Simulation summary

r²SCAN+rVV10 gives single calcium adatom on suspended monolayer ZrS₂ (1T polytype) without defects (in its adsorbed configuration) (remark: the spin state depends on the k-mesh) a Ca magnetic moment (Hirshfeld) of 0.02 μB and a spin moment of the whole cell (N↑ − N↓) of 2 μB.